Computed values

monoclinic Cs2P4Se11 [C2] / HSE06 / theoretical band gap Eg 2.40 eV
rhombohedral LiCdI3 [R3m] / HSE06 / theoretical band gap Eg 2.71 eV
Nb4BC4 [P3m1] / r²SCAN / theoretical band gap Eg 0.00 eV
rock salt NaCl [Fm-3m] / DD-RSH-CAM / theoretical band gap Eg 9.04 eV; vs experimental value: band gap 8.97 eV
tetragonal ScZr5Al2 [I4/mmm] / r²SCAN / theoretical band gap Eg 0.00 eV
Li3AlB2C2 [P3m1] / r²SCAN / theoretical band gap Eg 0.00 eV
orthorhombic ScCoSi2 [Cmcm] / r²SCAN / theoretical band gap Eg 0.00 eV
tetragonal BaSnF4 / HSE06+D3 / theoretical band gap Eg 4.42 eV